DFT results

A surface O atom (bonded to H and 2 La, and to Hf of the adsorbate; 0.1 Å above the adsorbate-free surface's top heavy atom) beside the adsorbed product of the step O-H* + Hf(NMe2)4 → O-Hf(NMe2)3* + HNMe2 on hydroxylated hexagonal La2O3(0001) (10.0 OH/nm²) (θ = 0.83 nm⁻²) was studied in r²SCAN ΔSCF on r²SCAN+rVV10 geometries (remark: its lab check passed, but had no case like this; one of several forms of this termination; the surface is metastable, as it has a lower form; the product may have lower forms; a little less sure, as it converged slowly), where its core-level O 1s binding energy (from the vacuum level of the adsorbate-free surface, calibrated to one measured line) equals 534.84 eV.
Within r²SCAN+rVV10, a w-Al0.67Sc0.33N(0001) capacitor (Pt(111) electrodes, shorted, V = 0) (8 cation planes thick, ordered alloy with zigzag chains of the rarer cation, fcc Pt strained to fit the film, abrupt single-domain model, with Al in place of all the outermost cations at its top interface, polarized away from the top interface, at the interface that the polarization points away from) (remark: not checked against measurements) is found to have an areal density of contacts from the film's N to the electrode's Pt of 10.9 per nm², a shortest length of contacts from the film's N to the electrode's Pt of 2.12 Å, a mean length of contacts from the film's N to the electrode's Pt of 2.15 Å, an areal density of contacts from the film's Al to the electrode's Pt of 25.3 per nm², a shortest length of contacts from the film's Al to the electrode's Pt of 2.62 Å and a mean length of contacts from the film's Al to the electrode's Pt of 2.93 Å.
The etch step (*N)2(*NH)SiF + HF(g) + NH3(g) → (*N)(*NH)SiF2 + *NH + NH3(g) (HF breaking the Si-N back bond (to *N), with NH3 as the proton's relay) on β-Si3N4(0001) with 6.0 OH and 6.0 NH per nm² (1.50 nm² cell) was studied in r²SCAN+rVV10 (remark: the surface is metastable, as it has a lower form), where its length of the new Si-F bond in the product equals 1.60 Å and its length of the new N-H bond in the product equals 1.02 Å.
The reaction O-SiMe3* + OH → O-SiMe2(CH2)* + H2O (hydrogen abstraction by a radical; following O-H* + SiMe3(NMe2) → O-SiMe3* + HNMe2; the grafted Si is bonded to one O of the surface) on silanol-terminated SiO2(101) in the α-cristobalite structure, α_OH = 4.9 OH/nm² (single silanols only) (surface supercell of 1.63 nm²) was studied in ωB97M-V//r²SCAN+rVV10 (remark: not checked against measurements; no saddle was found), where its overall barrier (largest rise from any state to a later one, desorption included) equals 0.11 eV.
Within a collision-limit estimate on r²SCAN-D4//PBE0-D3(BJ), the gas-phase reaction ZrI → Zr + I (remark: not checked against measurements; spin-orbit coupling is treated only roughly; a ground state's spin is unsure) is found to have a log10 of an upper bound on the high-pressure rate constant in s⁻¹ (200 °C) of -24.6, a log10 of an upper bound on the high-pressure rate constant in s⁻¹ (300 °C) of -17.8 and a log10 of an upper bound on the high-pressure rate constant in s⁻¹ (400 °C) of -13.0.
the gas-phase ion-pair formation e⁻ + TiF(OH)2 → TiF(OH)⁺ + OH⁻ + e⁻ was studied in ωB97M-V//ωB97X-D3(BJ) (remark: not checked against measurements), where its thermochemical threshold energy at 0 K equals 10.65 eV.
Within optB88-vdW//rev-vdW-DF2, atomic Co overlayer on the Al-Co co-terminated (110) face of CoAl (A = 0.91 nm²) (remark: not checked against measurements; at best metastable in rev-vdW-DF2) is found to have a mean formation energy per adsorbate (19.7 per nm², against Co(s)) of 0.39 eV.
SiClF* → SiF* + Cl* on the Si-terminated C54-TiSi2(111) surface was studied in harmonic transition-state theory on optB88-vdW//rev-vdW-DF2 (remark: the same calculation in rev-vdW-DF2 missed its lab check on barriers; the saddle has no imaginary mode on a rigid slab; the surface itself rearranges), where its log10 of the forward rate constant in s⁻¹ (200 °C) equals 6.2, its log10 of the forward rate constant in s⁻¹ (300 °C) equals 7.3, its log10 of the forward rate constant in s⁻¹ (400 °C) equals 8.0 and its log10 of the backward rate constant in s⁻¹ (300 °C, per site at unit coverages) equals 10.6.
Within HSE06 on r²SCAN+rVV10 geometries, rocksalt-structured AlN with substitutional La at a cation fraction of 8.33% (zero pressure, one Al44La4N48 SQS) (remark: not checked against measurements) is found to have a highest filled level relative to the wurtzite phase's (aligned at the anions) of 0.40 eV and a lowest empty level relative to the wurtzite phase's (aligned at the anions) of -0.40 eV.
SiCl2I2 adsorbed on Si-terminated NbSi2(10-12) was studied in detailed balance with unit sticking on r²SCAN+rVV10//rev-vdW-DF2 (remark: the same calculation in rev-vdW-DF2 missed its lab check on binding energies), where its log10 of the desorption rate constant in s⁻¹ (200 °C) equals 10.6, its log10 of the desorption rate constant in s⁻¹ (300 °C) equals 11.7 and its log10 of the desorption rate constant in s⁻¹ (400 °C) equals 12.4.
Within DFT-PBEsol, BaTiO3 perovskite with 2 Y on Ba sites and 1 barium vacancy per 8 f.u. (most stable configuration found, fully relaxed, P4mm symmetry, pseudocubic a ≤ b ≤ c) (remark: the same calculation in r2SCAN+rVV10 missed its lab check; functionals give different forms of the perovskite cell; the cell is polar, so this may be a frozen ferroelectric's response) is found to have a soft-mode frequency along a of 189 cm-1, a soft-mode frequency along b of 189 cm-1, a soft-mode frequency along c of 169 cm-1, a soft-mode share of the ionic permittivity along a of 0.20, a soft-mode share of the ionic permittivity along b of 0.20 and a soft-mode share of the ionic permittivity along c of 0.18.
benzotriazole adsorbed on bare RuAl(110) (adsorbed as the whole molecule, 1.00 per square nanometre) was studied in vdW-DF2 (remark: the same calculation in r2SCAN+rVV10 missed its lab check), where its adsorption energy (negative if bound) equals -1.38 eV.
Interstitial Cl in rhombohedral Bi2Te3 (R-3m) was studied in DFT-HSE06 (remark: a lower state may be missing; spin-orbit coupling matters here, and is left out; this method missed its lab check), where its transition level above valence band (+1/-1) equals 0.38 eV and its transition level below conduction band (+1/-1) equals 0.45 eV.
Within B2GP-PLYP-D3(BJ)//ωB97X-D3(BJ), the gas-phase dissociation BMe2(OiPr) → BMe2 + OiPr (remark: not checked against measurements) is found to have a bond dissociation energy at 0 K of 5.89 eV.
the Si–N scission of a water-solvated silicon nitride cluster (Si(NHSiH3)(NH2)2-NHSiH3) by HF in combination with the H3O⁺ cation (associative route in 1 M pre-associated etchant with 3 extra explicit solvent waters) was studied in r²SCAN-D4/SMD//B3LYP-D4 (remark: this method missed its lab check; probably overstates the barrier, as another protonated group would leave first; ωB97M-V's Si-N barriers are far below those from measured etch rates), where its Gibbs energy barrier at 25 °C (largest rise from the reactants or any minimum reached first) equals 49.6 kJ/mol and its log10 of the Eyring rate per bond in s⁻¹ (25 °C, 1 mol/L of preassociated etchant) equals 4.1.
Within DFT-HSE06, the (111)[1-10] symmetric tilt grain boundary in rutile SnO2 (remark: from thin grains and few k-points, so it can be tenths of an eV off) is found to have a calculated band gap of 2.85 eV, a highest occupied level relative to the bulk valence band maximum of -0.02 eV and a lowest empty level relative to the bulk conduction band minimum of -0.10 eV.
Within r²SCAN+rVV10, wurtzite Al0.67Sc0.33N with Ti on 12.5% of the cation sites and compensating vacancies on 4.17% of the cation sites (stress-free, one quasi-random Al24Sc16Ti6N48 cell) (remark: not checked against measurements) is found to have a lattice constant a of 3.345 Å and a lattice constant c of 4.781 Å.
the reaction Ru(cymene)(chd)* + O* → Ru(cyclo[C(CH(CH2)(CH3))CHCHC(CH3)CHCH])(chd)* + OH* on Ru(10-15) (chd: 1,3-cyclohexadiene, cymene: p-cymene) was studied in r²SCAN+rVV10//rev-vdW-DF2 (remark: the same calculation in rev-vdW-DF2 missed its lab check; close to its periodic image, so may depend on the cell's size; the barrier may be far too high, as the path may not begin at the reactant's lowest pose), where its activation barrier from the separately adsorbed reactants equals 2.07 eV.
the aqueous cleavage of the W-O bond of WO2(OH)-OWO2OH (a cluster model of WO3) by HF2⁻ with NH4⁺ (3 further explicit waters, etchant at 1 mol/L, its parts already together, a path on which the metal first binds the new group) was studied in r²SCAN-D4/SMD//B3LYP-D4 (remark: this method missed its lab check; includes the metal's uptake of water; the metal may hold too few waters; forms with a further bridge, which can be much lower, were left out), where its Gibbs energy of the reactant complex relative to the separated reactants (25 °C) equals -46.1 kJ/mol, its Gibbs energy of the first transition state relative to the separated reactants (W-F forms, 25 °C) equals -17.5 kJ/mol, its Gibbs energy of the first intermediate relative to the separated reactants (with the bond whole and a new group other than water on the metal, 25 °C) equals -58.8 kJ/mol, its Gibbs energy of the second transition state relative to the separated reactants (W-F forms and H transfer, 25 °C) equals -41.3 kJ/mol, its Gibbs energy of the second intermediate relative to the separated reactants (with the bond whole and a new group other than water on the metal, 25 °C) equals -89.0 kJ/mol and its Gibbs energy of the third transition state relative to the separated reactants (W-O breaks, 25 °C) equals -40.5 kJ/mol.
Within PBE0-D3(BJ)//ωB97X-D3(BJ), the electron-induced loss of a singly charged fluorine cation from gas-phase WF2Cl leaving neutral WFCl and 2 free electrons (remark: not checked against measurements; a ground state's spin is unsure) is found to have a thermochemical threshold energy at 0 K of 23.10 eV.
the insertion GeH4(g) + GeH2(g) → GeH3GeH3(g) was studied in ωB97M-V//ωB97X-D3(BJ) (remark: this method missed its lab check on activation energies; part of the path wasn't followed, so the barrier may be higher), where its transition-state enthalpy at 298 K (relative to the separated reactants, singlet path) equals -23.2 kJ/mol.
Within r²SCAN+rVV10//rev-vdW-DF2, orthorhombic HfSi(111) surface (Pnma) (outer planes as cut: Si/Si/Hf/Si at depths of 0.0/0.4/1.0/1.2 Å, axes: 6.9 × 3.8 × 5.2 Å) (remark: not checked against measurements) is found to have a work function of 4.70 eV.
Within r²SCAN-D4//ωB97X-D3(BJ), the gas-phase dissociative electron attachment e⁻ + V(SiH3)3 → V(SiH3)2⁻ + SiH3 (remark: not checked against measurements) is found to have a thermochemical threshold energy at 0 K of -0.24 eV.
An O atom (bonded to 1 Ga and 3 Zn; to 1 Ga and 2 Zn without the defect; 2.94 Å from the defect) at interstitial H (charge -1; as a hydroxyl; nearest metals Zn at 2.4 Å, Zn at 2.4 Å, Zn at 2.6 Å, Ga at 2.7 Å and Ga at 2.8 Å) in In-Ga-Zn oxide (amorphous, 1:3:6 metal atomic ratio) was studied in DFT-r2SCAN (remark: such values missed their lab check; a learned potential made the glass; metals trap two of the electrons, and in HSE06 such forms are almost never as stable as charge +1; includes a lasting rearrangement of the glass), where its quadrupole coupling C_Q of ¹⁷O equals -3.80 MHz and its field-gradient asymmetry η equals 0.52.
Within ωB97M-V//ωB97X-D3(BJ), the gas-phase dissociation MoCpH(CO)⁺ → MoCpH + CO⁺ (remark: not checked against measurements; a ground state's spin is unsure) is found to have a dissociation energy at 0 K of 9.23 eV.
HfCl4 + SiH2Cl2 → Hf(SiHCl2)Cl3 + HCl (silylation, gas phase) was studied in ωB97M-V//ωB97X-D3(BJ) (remark: not checked against measurements; the saddle lies below the separated products), where its activation enthalpy at 298 K (from separated reactants, singlet path) equals 193.9 kJ/mol.
gaseous RuO2I2 (name: diiododioxoruthenium) was studied in ωB97M-V//ωB97X-D3(BJ) (remark: not checked against measurements), where its adiabatic ionization energy (the cation is rearranged) equals 9.30 eV and its adiabatic electron affinity equals 3.46 eV.
Within ωB97X-D3(BJ), gaseous ZnCl2(py)⁺ (doublet, cation of: dichloro(pyridine)zinc) is found to have a Zn-Cl distance (center to ligand) of 2.208 Å, a Zn-N distance of 1.926 Å, a Cl-Zn-Cl angle of 76 degrees, a smallest Cl-Zn-N angle of 142 degrees and a largest Cl-Zn-N angle of 143 degrees.
The reaction SiCl2(g) + Cl* → SiCl3* (insertion in a surface bond) at a surface Si atom on Cl-terminated Si(001)-(2×1) with one subsurface Ge atom directly below the reaction site (surface supercell of 2.36 nm²) was studied in ωB97M-V//r²SCAN+rVV10 with a CCSD(T) cluster correction (remark: not checked against measurements), where its activation barrier (from the adsorbed state) equals 0.54 eV, its transition-state energy (relative to the separated reactants) equals 0.24 eV, its reverse barrier equals 1.87 eV and its overall barrier (largest rise from any state to a later one) equals 0.54 eV.
An O atom (bonded to 2 In, 1 Ga and 1 Zn; 3.31 Å from the defect) at interstitial H (charge -1; as a hydroxyl; nearest metals Zn at 2.2 Å, Ga at 2.5 Å, Ga at 2.7 Å, In at 2.8 Å and Ga at 3.0 Å) in In-Ga-Zn oxide (amorphous, 1:3:2 metal atomic ratio) was studied in DFT-r2SCAN (remark: not checked against measurements; a learned potential made the glass; it may ionize in a larger cell; metals trap two of the electrons, and in HSE06 such forms are almost never as stable as charge +1; includes a lasting rearrangement of the glass; without the cell's charged background, about 0.2 eV higher per unit of positive charge; with the core hole its sign may differ), where its initial-state O 1s binding-energy shift (relative to its element's mean in the defect-free film) equals -0.02 eV and its initial-state O 1s binding-energy shift (relative to the same atom without the defect) equals 0.09 eV.
the dissociation of TaF4* into TaF3* and F* on N-terminated ε-TaN(10-11) was studied in RPBE//rev-vdW-DF2, where its activation barrier from the adsorbed reactant equals 0.44 eV.
wz-AlN:Ca,Hf with 8.33% Ca and 8.33% Hf as percentages of all cation sites ((0001)-oriented film at -2% biaxial strain, single Al40Ca4Hf4N48 special quasirandom structure) was studied in DFT-PBEsol (remark: not checked against measurements), where its lattice constant a equals 3.146 Å and its lattice constant c equals 5.128 Å.